Simulation summary

DFT-PBEsol predicts that Mg₂SnSiO₆ (R3) has a heat of formation of -2.46 eV atom⁻¹.